crystal & space group & method & remark & lowest q = 0 optical phonon frequency ν$_{opt}$ (minus sign if imaginary) [1/cm] \\
\hline
ordered Ta$_{0.5}$Nb$_{0.5}$P$_{2}$ & #8 & PBEsol & - & 155.0 \\
PbCdI4 & P2/m & MACE-MPA-0+D3(BJ) (machine-learned potential) & - & 32.92 \\
RuCoSi$_{2}$ & #123 & SevenNet-0 (machine-learned potential) & - & 59.69 \\
Ni2Cu5 & C2/m & MEAM (force field) & - & 112.6 \\
NbMo$_{2}$ & #69 & SevenNet-0 (machine-learned potential) & - & 80.47 \\
ordered ZnS$_{0.6}$Se$_{0.2}$Te$_{0.2}$ & #44 & PET-MAD-S 1.6+D3(BJ) (machine-learned potential) & - & 51.18 \\
ordered Hf$_{0.5}$Zr$_{0.5}$H$_{2}$ & #12 & PET-MAD-S 1.6 (machine-learned potential) & doubtful: it relaxed to a cell whose proportions differ from the given one's by over 8% & 125.9 \\
MnFeNi2 & P4/mmm & PBE & - & 145.7 \\
SnPtS$_{4}$ & #12 & LDA & - & 97.20 \\
PbCdTe$_{2}$ & #166 & PBE & - & 35.31 \\
YNbPd & I4mm & PBEsol & - & 111.9 \\
WMo$_{2}$C$_{3}$ & #187 & LDA & - & 171.9 \\
Sc$_{2}$AlN$_{3}$ & #12 & MACE-MPA-0 (machine-learned potential) & - & 158.8 \\
AgCuAl$_{3}$ & #156 & EAM (force field) & - & 83.87 \\
ordered Ta$_{0.5}$Nb$_{0.5}$C & #123 & MACE-MPA-0 (machine-learned potential) & - & 139.9 \\
HfTi2NbN4 & C2/m & PBEsol & - & 121.0 \\
ZnSnO$_{3}$ & #12 & SevenNet-0 (machine-learned potential) & - & 69.63 \\
Ta$_{5}$MoC$_{6}$ & #12 & PET-OMat-S (machine-learned potential) & - & -56.88 \\
CuInTe$_{2}$ & #12 & PET-OMAD-S (machine-learned potential) & - & 58.38 \\
AuCuSn$_{2}$ & #164 & PBE & - & 81.35 \\
ordered Hf$_{0.6}$Ti$_{0.4}$N & #12 & PET-MAD-S 1.6 (machine-learned potential) & - & 100.2 \\
AlInCO & #156 & PBEsol & - & 123.2 \\
Bi2InSbTe6 & Pm & PET-OMAD-S+D3(BJ) (machine-learned potential) & - & 41.88 \\
InGaSe2 & R3m & PBE+D3(BJ) & - & 44.26 \\
Nb4CN2 & I4/mmm & PBE & - & 145.8 \\
CoCuAl & #216 & PBEsol & - & 209.7 \\
ordered In$_{0.5}$Ga$_{0.5}$Bi & #137 & SevenNet-l3i5 (machine-learned potential) & - & 20.56 \\
ordered In$_{0.75}$Ga$_{0.25}$Se & #8 & MACE-MPA-0+D3(BJ) (machine-learned potential) & - & 45.36 \\
Li$_{4}$NF & #88 & PET-MAD-S 1.6 (machine-learned potential) & - & 139.3 \\
YSc$_{3}$InN$_{5}$ & #107 & PBEsol & doubtful & -97.99 \\
CoPt$_{2}$Ni & #47 & PBE & - & 80.69 \\
Sn$_{3}$S$_{4}$Se$_{2}$ & #8 & PET-OMat-S+D3(BJ) (machine-learned potential) & - & 57.20 \\